Relaxed structures from a DFT study of MoF adsorbed on Si-terminated Mo3Si(110) precovered with 14.8 Si per nm²

They can include metastable forms and reference structures, such as a clean host or a free molecule. Learned potentials proposed many of the starting structures, and made any amorphous part.

A slab (FMo49Si44), relaxed in rev-vdW-DF2 with the first 32 atoms held:
94
Lattice="11.9807 0 0 -3.9936 11.2955 0 0 0 25" pbc="T T F"
Si 5.99 0 6
Si 9.984 1.412 6
Si 1.997 2.824 6
Si 5.99 4.236 6
Si -1.997 5.648 6
Si 1.997 7.06 6
Si 5.99 8.472 6
Si -1.997 9.884 6
Mo 0.499 0.706 6.865
Mo 3.494 0.706 6.865
Mo -0.499 3.53 6.865
Mo 8.486 3.53 6.865
Mo 4.493 6.354 6.865
Mo 7.488 6.354 6.865
Mo 0.499 9.178 6.865
Mo 3.494 9.178 6.865
Mo 7.987 0.706 7.729
Mo 5.99 2.118 7.729
Mo 3.994 3.53 7.729
Mo 1.997 4.942 7.729
Mo 0 6.354 7.729
Mo -1.997 7.766 7.729
Mo 7.987 9.178 7.729
Mo 5.99 10.589 7.729
Mo 1.498 2.118 8.594
Mo 10.483 2.118 8.594
Mo 6.489 4.942 8.594
Mo 9.485 4.942 8.594
Mo 2.496 7.766 8.594
Mo 5.491 7.766 8.594
Mo -1.498 10.589 8.594
Mo 1.498 10.589 8.594
Si 0.003 0.011 9.436
Si 3.994 1.403 9.437
Si -0.011 4.236 9.446
Si 3.99 5.657 9.435
Si 3.985 9.872 9.448
Si 7.99 2.821 9.46
Si 7.99 7.058 9.452
Si -0.006 8.477 9.465
Mo 9.429 0.647 10.3
Mo 6.53 0.751 10.319
Mo 5.473 3.481 10.311
Mo 2.521 3.587 10.309
Mo 1.463 6.314 10.306
Mo -1.478 6.41 10.331
Mo -2.526 9.124 10.328
Mo 6.516 9.223 10.3
Mo 2.007 0.697 11.13
Mo 6.004 6.337 11.097
Mo 2.018 9.153 11.136
Mo 0.026 2.131 11.155
Mo 9.968 3.517 11.152
Mo 7.996 4.934 11.155
Mo 4.04 7.774 11.174
Mo 0.024 10.58 11.201
Mo 4.372 2.013 12.103
Mo 0.392 4.835 12.137
Mo 3.618 5.074 12.111
Mo 7.61 10.72 12.094
Mo 8.369 7.633 12.191
Mo -0.404 7.858 12.221
Mo 4.405 10.451 12.197
Mo 7.537 2.167 12.256
Si 9.974 1.261 12.639
Si 6.067 0.044 12.726
Si 2.002 6.942 12.696
Si 6.091 8.672 12.748
Si 2.071 3.037 12.76
Si 5.909 4.09 12.755
Si -1.935 5.754 12.771
Si -2.06 9.737 12.753
Si 0.957 1.082 13.579
Si -0.935 3.249 13.632
Si 4.902 6.715 13.56
Si 3.255 0.384 13.698
Si 7.356 5.731 13.652
Si 2.874 8.98 13.691
Si 8.751 3.803 13.766
Si 0.554 9.639 13.801
Si 3.98 3.65 14.333
Si 0.374 6.242 14.324
Si 8.035 9.509 14.322
Si 5.596 1.798 14.353
Si 8.611 0.468 14.481
Si 9.214 7.277 14.623
Si 11.099 0.368 14.798
Si 0.974 3.934 14.821
Si 3.027 5.878 14.785
Si 4.872 9.43 14.829
Mo 6.729 7.578 15.061
Si -0.623 8.121 15.237
Si 7.617 2.398 15.369
F 6.457 7.274 16.918

A slab (FMo49Si44), relaxed in rev-vdW-DF2 with the first 32 atoms held:
94
Lattice="11.9807 0 0 -3.9936 11.2955 0 0 0 25" pbc="T T F"
Si 5.99 0 6
Si 9.984 1.412 6
Si 1.997 2.824 6
Si 5.99 4.236 6
Si -1.997 5.648 6
Si 1.997 7.06 6
Si 5.99 8.472 6
Si -1.997 9.884 6
Mo 0.499 0.706 6.865
Mo 3.494 0.706 6.865
Mo -0.499 3.53 6.865
Mo 8.486 3.53 6.865
Mo 4.493 6.354 6.865
Mo 7.488 6.354 6.865
Mo 0.499 9.178 6.865
Mo 3.494 9.178 6.865
Mo 7.987 0.706 7.729
Mo 5.99 2.118 7.729
Mo 3.994 3.53 7.729
Mo 1.997 4.942 7.729
Mo 0 6.354 7.729
Mo -1.997 7.766 7.729
Mo 7.987 9.178 7.729
Mo 5.99 10.589 7.729
Mo 1.498 2.118 8.594
Mo 10.483 2.118 8.594
Mo 6.489 4.942 8.594
Mo 9.485 4.942 8.594
Mo 2.496 7.766 8.594
Mo 5.491 7.766 8.594
Mo -1.498 10.589 8.594
Mo 1.498 10.589 8.594
Si 3.997 1.396 9.434
Si -0.015 4.238 9.44
Si 0.001 8.48 9.437
Si 3.995 9.873 9.448
Si -3.99 11.284 9.425
Si 7.987 2.836 9.472
Si 4.002 5.663 9.468
Si 7.976 7.051 9.479
Mo 9.427 0.661 10.284
Mo 6.53 0.77 10.329
Mo 5.45 3.502 10.309
Mo 2.537 3.604 10.314
Mo 1.468 6.276 10.33
Mo -1.484 6.387 10.319
Mo -2.541 9.117 10.32
Mo 6.532 9.226 10.302
Mo -0.019 2.118 11.033
Mo 1.992 0.732 11.091
Mo 2.011 9.178 11.1
Mo 9.959 3.504 11.203
Mo 7.977 4.935 11.189
Mo 5.999 6.356 11.181
Mo 3.99 7.761 11.182
Mo 0.006 10.594 11.225
Mo 4.382 2.025 12.097
Mo -0.384 7.861 12.092
Mo 7.596 10.748 12.142
Mo 0.381 4.772 12.193
Mo 4.403 10.51 12.158
Mo 7.505 2.218 12.299
Mo 3.518 5.025 12.293
Mo 8.427 7.719 12.314
Si 9.966 1.328 12.624
Si 1.996 2.852 12.648
Si 6.092 0.051 12.725
Si 5.885 4.141 12.75
Si 1.894 6.972 12.737
Si 6.017 8.66 12.696
Si -2.063 9.84 12.681
Si -1.981 5.755 12.754
Si 1.187 0.797 13.567
Si 4.847 6.723 13.634
Si 3.145 8.811 13.635
Si 3.526 0.181 13.743
Si 0.801 9.418 13.692
Si -1.086 3.41 13.772
Si 8.538 4.007 13.8
Si 7.193 6.02 13.763
Si -0.198 6.406 14.302
Si 8.523 0.639 14.441
Si 5.51 1.629 14.447
Si 3.617 3.168 14.409
Si -1.742 8.188 14.384
Si 1.683 5.1 14.509
Si 7.352 9.581 14.501
Si 11.062 0.828 14.773
Si 4.917 9.645 14.931
Mo 0.96 2.756 15.01
Si 3.875 5.354 15.296
Si 8.216 7.554 15.342
Si 7.498 2.521 15.362
F 1.263 2.412 16.855

A slab (FMo49Si44), relaxed in rev-vdW-DF2 with the first 32 atoms held:
94
Lattice="11.9807 0 0 -3.9936 11.2955 0 0 0 25" pbc="T T F"
Si 5.99 0 6
Si 9.984 1.412 6
Si 1.997 2.824 6
Si 5.99 4.236 6
Si -1.997 5.648 6
Si 1.997 7.06 6
Si 5.99 8.472 6
Si -1.997 9.884 6
Mo 0.499 0.706 6.865
Mo 3.494 0.706 6.865
Mo -0.499 3.53 6.865
Mo 8.486 3.53 6.865
Mo 4.493 6.354 6.865
Mo 7.488 6.354 6.865
Mo 0.499 9.178 6.865
Mo 3.494 9.178 6.865
Mo 7.987 0.706 7.729
Mo 5.99 2.118 7.729
Mo 3.994 3.53 7.729
Mo 1.997 4.942 7.729
Mo 0 6.354 7.729
Mo -1.997 7.766 7.729
Mo 7.987 9.178 7.729
Mo 5.99 10.589 7.729
Mo 1.498 2.118 8.594
Mo 10.483 2.118 8.594
Mo 6.489 4.942 8.594
Mo 9.485 4.942 8.594
Mo 2.496 7.766 8.594
Mo 5.491 7.766 8.594
Mo -1.498 10.589 8.594
Mo 1.498 10.589 8.594
Si -0.001 0.01 9.448
Si 3.993 1.404 9.437
Si 4.009 5.646 9.44
Si -0.003 8.488 9.434
Si 3.99 9.895 9.425
Si 7.998 2.832 9.479
Si -0.008 4.221 9.468
Si 7.988 7.048 9.472
Mo 9.442 0.658 10.301
Mo 6.534 0.767 10.32
Mo 5.477 3.498 10.319
Mo 2.525 3.608 10.329
Mo 1.457 6.28 10.314
Mo -1.457 6.381 10.309
Mo -2.536 9.114 10.328
Mo 6.546 9.223 10.284
Mo 4.013 7.765 11.033
Mo 1.982 0.706 11.1
Mo 2.003 9.151 11.092
Mo 0.003 2.123 11.182
Mo 9.975 3.528 11.18
Mo 7.996 4.948 11.19
Mo 6.016 6.38 11.203
Mo -0.006 10.584 11.225
Mo 4.377 2.022 12.091
Mo -0.389 7.859 12.097
Mo 4.384 10.432 12.141
Mo 3.612 5.112 12.192
Mo 7.577 10.669 12.158
Mo 7.548 2.166 12.316
Mo 0.475 4.86 12.293
Mo 8.468 7.666 12.298
Si 1.999 7.034 12.649
Si 6.007 8.556 12.624
Si 6.055 0.045 12.682
Si 9.957 1.224 12.696
Si 2.098 2.913 12.737
Si -1.892 5.744 12.75
Si -2.099 9.833 12.725
Si 5.973 4.128 12.756
Si 0.85 1.072 13.636
Si -0.851 3.16 13.634
Si 2.806 9.089 13.569
Si 3.194 0.464 13.692
Si 0.466 9.701 13.742
Si 8.784 3.865 13.761
Si 7.434 5.877 13.798
Si 5.079 6.472 13.772
Si 4.188 3.472 14.299
Si 5.738 1.696 14.387
Si 0.377 6.717 14.409
Si -1.521 8.252 14.445
Si 7.45 9.244 14.442
Si 8.616 0.306 14.498
Si 2.311 4.784 14.509
Si 4.913 9.058 14.773
Si 11.055 0.241 14.925
Mo 3.034 7.129 15.009
Si 7.761 2.334 15.342
Si 0.117 4.533 15.296
Si 8.475 7.361 15.362
F 2.732 7.477 16.854

A slab (Mo48Si44), relaxed in rev-vdW-DF2 with the first 32 atoms held:
92
Lattice="11.9807 0 0 -3.9936 11.2955 0 0 0 25" pbc="T T F"
Si 5.99 0 6
Si 9.984 1.412 6
Si 1.997 2.824 6
Si 5.99 4.236 6
Si -1.997 5.648 6
Si 1.997 7.06 6
Si 5.99 8.472 6
Si -1.997 9.884 6
Mo 0.499 0.706 6.865
Mo 3.494 0.706 6.865
Mo -0.499 3.53 6.865
Mo 8.486 3.53 6.865
Mo 4.493 6.354 6.865
Mo 7.488 6.354 6.865
Mo 0.499 9.178 6.865
Mo 3.494 9.178 6.865
Mo 7.987 0.706 7.729
Mo 5.99 2.118 7.729
Mo 3.994 3.53 7.729
Mo 1.997 4.942 7.729
Mo 0 6.354 7.729
Mo -1.997 7.766 7.729
Mo 7.987 9.178 7.729
Mo 5.99 10.589 7.729
Mo 1.498 2.118 8.594
Mo 10.483 2.118 8.594
Mo 6.489 4.942 8.594
Mo 9.485 4.942 8.594
Mo 2.496 7.766 8.594
Mo 5.491 7.766 8.594
Mo -1.498 10.589 8.594
Mo 1.498 10.589 8.594
Si 0.003 0.004 9.433
Si 3.988 1.401 9.446
Si -0.008 4.234 9.441
Si 3.997 5.651 9.433
Si 7.982 7.049 9.445
Si 3.984 9.882 9.441
Si 7.978 2.833 9.469
Si -0.009 8.48 9.468
Mo 9.43 0.661 10.307
Mo 6.528 0.753 10.321
Mo 5.474 3.481 10.324
Mo 2.518 3.596 10.302
Mo 1.444 6.309 10.307
Mo -1.458 6.401 10.321
Mo -2.514 9.129 10.324
Mo 6.511 9.244 10.3
Mo 0.012 2.118 11.12
Mo 9.972 3.498 11.121
Mo 4.005 7.766 11.117
Mo 1.985 9.145 11.122
Mo 1.995 0.705 11.156
Mo 7.996 4.944 11.223
Mo 5.989 6.354 11.156
Mo 0.009 10.59 11.223
Mo 4.37 2 12.113
Mo 3.638 5.087 12.11
Mo 8.364 7.645 12.11
Mo 7.629 10.732 12.108
Mo 0.424 4.807 12.167
Mo 4.416 10.453 12.168
Mo 7.524 2.182 12.3
Mo -0.463 7.831 12.299
Si 6.078 0.034 12.711
Si 9.998 1.295 12.67
Si 2.087 2.984 12.71
Si -1.908 5.683 12.711
Si 2.013 6.945 12.671
Si 6.079 8.629 12.708
Si 5.934 4.121 12.759
Si -2.056 9.768 12.76
Si -1.095 3.359 13.631
Si 2.892 9.01 13.635
Si 0.997 1.028 13.693
Si 5.002 6.668 13.699
Si 3.306 0.345 13.762
Si 8.577 3.942 13.817
Si 7.31 5.989 13.769
Si 0.582 9.596 13.819
Si 4.013 3.613 14.288
Si 7.999 9.258 14.286
Si 8.646 0.407 14.448
Si 5.517 1.701 14.422
Si 0.653 6.063 14.444
Si -2.49 7.34 14.432
Si 11.114 0.126 14.809
Si 0.945 3.572 14.784
Si 3.125 5.776 14.805
Si 4.937 9.211 14.783
Si 7.599 2.326 15.317
Si -0.4 7.977 15.311
